Simulation summary

At the DFT (r2SCAN) level, W₂VSi₂ (space group P4/mbm) shows an E_f of -0.15 eV per atom.

At the hybrid DFT (HSE06) level, gallium(III) selenide (Ga₂Se₃) (space group Cm) shows an E_f of -0.70 eV per atom. Experiment gives Ga2Se3 (cubic, F-43m) a formation enthalpy of -408.8 kJ/mol, or -0.8474 eV/atom (298 K).

According to SevenNet-0+D3(BJ) (machine-learned potential), Bi₂Sb₂S₂Te₃Se (space group Cm) has an E_f of -0.28 eV per atom.

At the DFT (r2SCAN) level, Sc₂In₂C (space group R3̄m) shows an E_f of -0.58 eV per atom.

According to hybrid DFT (HSE06), BaScAuTe₃ (space group Cmcm) has an E_f of -1.32 eV per atom.

According to rVV10, diindium pentatelluride(I) has an E_f of -0.19 eV per atom. In experiments on In2Te5 (phase not stated), the formation enthalpy is -175.3 kJ/mol (298.15 K).

According to RPA@r2SCAN, Hf₂RuN₃ (space group Immm) has an E_f of -1.09 eV per atom.

According to SG4, PtAu (space group P63/mmc) has an E_f of 0.05 eV per atom.

According to DFT (r2SCAN), Sn2CSi5 (space group P-42m) has an E_f of 0.40 eV per atom.

According to r2SCAN+SOC, Li₃CuCl₄ (space group R3m) has an E_f of -1.69 eV per atom.

At the OFR2 level, NbWIr₂ (space group Pmmm) shows an E_f of -0.42 eV per atom.

At the vdW-DF-cx level, Al3P2Sb (space group P-4m2) shows an E_f of -0.40 eV per atom.

According to MACE-MPA-0+D3(BJ) (machine-learned potential), La2LuAlO6 (space group P21/c) has an E_f of -3.67 eV per atom.

At the r2SCAN+rVV10 level, Ru₃Ga (space group Fm3̄m) (remark: doubtful: it includes the strain energy of another functional's geometry) shows an E_f of 0.05 eV per atom.

At the DFT (LDA) level, CaY₂O₄ (space group Fd3̄m) (remark: doubtful: it includes the strain energy of another functional's geometry) shows an E_f of -3.75 eV per atom.

According to DFT (r2SCAN), Nb2VAu9 (space group P-3m1) has an E_f of 0.12 eV per atom.